Computed values

Crystal; Symmetry; Case; Method; Remark; Overall reaction energy per atom removed [eV]
bulk HfF4; C2/c; etch reaction HfF4(s) + 2 NH3(g) → HfF4(NH3)2(g); ωB97M-V//r²SCAN+rVV10; only r2SCAN+rVV10 has a lab check's verdict; 0.75
α-AlF₃(011̄2) at its fivefold-coordinated site; -; reaction Al* + 3 F* + HI(g) → Al vacancy + AlF2I(g) + HF(g) at a top Al atom (originally bonded to 5 F), 1.92 nm² cell; r²SCAN+rVV10; this method missed its lab check on which materials etch; 6.01
amorphous Al₂O₃ with 7.2×10¹⁴ F atoms/cm²; -; reaction Al* + 3 F* + 2 SiI4(g) → Al vacancy + AlFI2(g) + 2 SiFI3(g) at a top Al atom (originally bonded to 2 O and 2 F), 1.11 nm² cell; ωB97M-V//r²SCAN+rVV10; "r2SCAN+rVV10 missed its lab check on which materials etch; one patch of a glass that a learned potential made; the surface is metastable, as it has a lower form"; 2.66